LaAgCuZn3 (P-6m2) / r2SCAN meta-GGA / theoretical bandgap: 0.0 eV
Sr3AsP (Pmmn) / HSE06 hybrid DFT / theoretical bandgap: 1.5 eV
HgZn3Se4 (P-43m) / HSE06 hybrid DFT / theoretical bandgap: 1.6 eV
Na3ReO4 (I-42m) / r²SCAN0 / theoretical bandgap: 4.0 eV
Ca2Li3Ga (Cm), on the lattice of Ca2Au3Ga / BEEF-vdW / theoretical bandgap: 0.0 eV
MgBe3O4 (Cm) / MS0 / theoretical bandgap: 6.5 eV
CaZn2Sn (Fm-3m) / HSE06 hybrid DFT / theoretical bandgap: 0.0 eV
LaPbSbO6 (P312) / DD-r²SCANH / theoretical bandgap: 4.7 eV
VZrCN (R-3m) / DFT (PBEsol) / theoretical bandgap: 0.0 eV
Ca3Sn2PbS6 (C2/m) / evGW0@r²SCAN (remark: doubtful: the gap is so narrow that the bands may be crossed or inverted) / theoretical bandgap: 0.1 eV
BaIn2PbCl6 (R3) / HSE06 hybrid DFT / theoretical bandgap: 4.2 eV
rocksalt zinc oxide, +3.6% shear strain between [110] and [001] / HSE06 hybrid DFT / theoretical bandgap: 2.6 eV; vs expt.: unstrained ZnO (hexagonal): band gap 3.2 eV (300 K, direct)